Simulation summary

GaSb, -3% uniaxial strain along [001], other dimensions held / PBE0 / theoretical band gap 1.76 eV; vs experimental value: unstrained GaSb (zincblende, F-43m): band gap = 0.75 eV (300 K, direct)
LiF, at 3 GPa / PW91 / theoretical band gap 9.53 eV; vs experimental value: LiF (Fm-3m) at ambient pressure: band gap = 14.0 eV (approximate value)
BaHgO<sub>2</sub> (R-3m, #166) / HSE06@PBE / theoretical band gap 3.93 eV
rock-salt LaSe (Fm-3m), +1.5% biaxial strain in the (001) plane, other dimensions held / r2SCAN / theoretical band gap 0.00 eV; vs experimental value: unstrained LaSe (NaCl type, Fm-3m): band gap = 0 eV (a metal, no gap)